Calculated properties

Formula & System & Functional & Remark & Second-layer (first subsurface layer) segregation energy, referenced to the ninth layer, negative if favourable [eV] & ΔE$_{seg}$ (L9 → L3, trough site between dimer rows), <0 favourable [eV] & ΔE$_{seg}$ (L9 → L4, trough site between dimer rows), <0 favourable [eV] & E$_{seg}$(9→4), site below a dimer row, negative = favourable [eV] & Layer-9-to-layer-6 segregation energy, negative values favour segregation [eV] & ΔE$_{seg}$(9→1), site H lost to the gas phase as ½ H$_{2}$, negative = favourable [eV] \\
\hline
H/Ge(001)-(2×1) & neutral Se atom on Ge's site, in-plane supercell area 1.28 nm² & rev-vdW-DF2//r2SCAN+rVV10 & r2SCAN+rVV10 missed its lab check & -0.26 & -0.07 & -0.10 & 0.11 & 0.02 & -1.20 \\